DFT results

r2SCAN meta-GGA predicts that Y2HfGe2 [P4/mbm, tetragonal] has a magnetic moment per atom of 0.05 μB/atom. r2SCAN meta-GGA predicts that La4CoAl [F-43m, cubic] has a magnetic moment per atom of 0.11 μB/atom. r2SCAN meta-GGA predicts that Ba2RhTiO6 [Fm-3m, cubic] has a magnetic moment per atom of 0.10 μB/atom. r2SCAN+U predicts that YbUSi2O7 [C2, monoclinic] has a magnetic moment per atom of 0.18 μB/atom. r2SCAN meta-GGA gives La3CoGe [P21/m] a magnetic moment per atom of 0.00 μB/atom. r2SCAN meta-GGA predicts that Ti2AgGa [P4/mmm] has a magnetic moment per atom of 0.00 μB/atom. r2SCAN meta-GGA gives chloromenite (Cu9O2(SeO3)4Cl6) a magnetic moment per atom of 0.00 μB/atom. r2SCAN+U gives RaCoO2Cl [Cmcm, orthorhombic] a magnetic moment per atom of 0.00 μB/atom. r2SCAN+rVV10 predicts that RbTl2USe4 [P2/m, monoclinic] has a magnetic moment per atom of 0.00 μB/atom. r2SCAN meta-GGA gives CoNi3 [Pmm2, orthorhombic] a magnetic moment per atom of 1.02 μB/atom. In the lab, Co0.25Ni0.75 (alloy, Fm-3m) shows a saturation moment per atom of 0.89 μB. r2SCAN meta-GGA gives BaMg2PtAl [P4/mmm] a magnetic moment per atom of 0.18 μB/atom. r2SCAN+U gives Ba2La2Cu2Ti2O11 [P4/mmm, tetragonal] a magnetic moment per atom of 0.00 μB/atom.